First-principles data

We ran HSE06 on the (001) surface of Au2CuSn4 in C2/m (5.9 Å film) and found that its mean density of states in a window of roughly ±0.2 eV centred on E$_F$ is 0.343 states/eV per atom.

We ran PBEsol on a film with its surfaces parallel to the (101) planes of Ga4 Sc1 Ta2 (about 13 Å thick (on the ordered crystal's own axes), with In for the outermost Ga) and found that its mean density of states in a window of roughly ±0.2 eV centred on E$_F$ is 0.679 states/eV per atom.

We ran HSE06 on Ag1 Au1 in P-3m1, trigonal and found that its mean density of states in a window of roughly ±0.2 eV centred on E$_F$ is 0.251 states/eV per atom and its average electron speed at the Fermi level is 14.68 10⁵ m/s.

We ran PBEsol on NpSi in Cmcm and found that its mean density of states in a window of roughly ±0.2 eV centred on E$_F$ is 1.834 states/eV per atom.

We ran PBEsol on C1 Si1 Zr2 in Pmn2$_1$, orthorhombic and found that its mean density of states in a window of roughly ±0.2 eV centred on E$_F$ is 0.338 states/eV per atom.

We ran vdW-DF-cx on a film with its surfaces parallel to the (100) planes of In1 Zn1 Zr2 (about 11 Å thick ({110} on the underlying tetragonal axes)) and found that its mean density of states in a window of roughly ±0.2 eV centred on E$_F$ is 1.006 states/eV per atom.

When the (100) surface of Mn1 Pd8 V2 in C2/m, monoclinic (13.2 Å film) is calculated with r2SCAN, the mean density of states in a window of roughly ±0.2 eV centred on E$_F$ is 0.700 states/eV per atom, the near-E$_F$ spin polarization is 44.12 % and the largest single-site spin moment (m$_{max}$) is 4.337 μ_B.

We ran r²SCAN+SOC on the (10-10) surface of Mg3Y3PtPd2 in P-62m (19.0 Å film) and found that its mean density of states in a window of roughly ±0.2 eV centred on E$_F$ is 0.737 states/eV per atom.

When Ga1 Ir1 Zn1 in P-62m, hexagonal is calculated with r²SCAN+SOC, the mean density of states in a window of roughly ±0.2 eV centred on E$_F$ is 0.357 states/eV per atom.

When Ga1 Hf2 Ni4 Zn1 in P-3m1, trigonal is calculated with PBEsol, the mean density of states in a window of roughly ±0.2 eV centred on E$_F$ is 0.647 states/eV per atom, the modulus of rigidity (Hill average) is 63.69 GPa, the VRH-averaged elastic modulus E is 170.1 GPa, the second-order elastic constant C$_{11}$ is 259.5 GPa, the second-order elastic constant C$_{12}$ is 144.7 GPa and the second-order elastic constant C$_{13}$ is 117.5 GPa.

When the (001) surface of CrCo in Pmma (8.6 Å film) is calculated with r²SCAN-L, the mean density of states in a window of roughly ±0.2 eV centred on E$_F$ is 1.163 states/eV per atom.

When the (100) surface of ZrNi2In5 in I4/mmm (8.6 Å film) is calculated with LDA, the mean density of states in a window of roughly ±0.2 eV centred on E$_F$ is 0.652 states/eV per atom.